| formula | space group | theory | total magnetic moment per atom [μ_B/atom] | expt. |
|---|---|---|---|---|
| Co2Rh3Pd | Cmcm | r2SCAN | 1.18 | - |
| Ba-Sr-Bi compound BaSrBi | No. 129 | r2SCAN+rVV10 | 0.00 | - |
| Fe3VP4O16 | No. 6 | r2SCAN+U | 0.00 | - |
| Fe6GeB2 | No. 71 | r2SCAN | 1.59 | - |
| zirconium manganese iridium silicide (Zr2MnIr4Si3) | No. 115 | r2SCAN | 0.00 | - |
| nickel platinum hafnium oxide (NiPtHfO6) | No. 102 | r2SCAN+U | 0.00 | - |
| Mn-Co-Rh-Zn compound MnCoRhZn | No. 216 | r2SCAN | 0.00 | - |
| iron tantalum sulfide (FeTa2S5) | No. 63 | r2SCAN+rVV10 | 0.00 | - |
| OsRbH2Cl8 | No. 2 | r2SCAN+rVV10 | 0.00 | - |
| iron germanide (Fe3Ge2) | No. 166 | r2SCAN | 0.00 | Fe1.5Ge (alloy, Ni2In type, P63/mmc): saturation moment per atom = 0.84 μB |
| MgYb2S4 thiospinel | - | r2SCAN | 0.00 | - |
| lithium manganese uranium selenide (Li3Mn2USe6) | No. 12 | r2SCAN | 0.92 | - |